Calculated properties

Task: estimate the DFT (PBE) result for Ag replacing Na (AgNa) in cubic NaLi7O4 (P-43m) (1 in 4).
Answer: a 4.802 Å, avg. dopant–NN distance (10 neighbors) 2.363 Å and change in cell volume per atom 1.237 %

Task: estimate the DFT (PBEsol) result for V3Mn3Sn2 (P-6m2).
Answer: a 5.496 Å, cell parameter along the c axis 4.307 Å, ρ 8.182 g/cm³, average nearest-neighbor distance ⟨dNN⟩ 2.532 Å and avg. distance from V to its 12 NNs 2.699 Å

Q: What does r2SCAN+D3(BJ) give for trigonal In3GaTe2Se2 (P3m1)?
A: The a is 4.108 Å and the cell parameter along the c axis is 17.21 Å.

Q: What does DFT (PBE) give for Ag replacing Ni (AgNi) in tetragonal LuNi2B2C (I4/mmm) (1 in 10)?
A: The a is 3.498 Å, the cell parameter along the c axis is 10.68 Å, the avg. dopant–NN distance (4 neighbors) is 2.271 Å and the change in cell volume per atom is 2.781 %.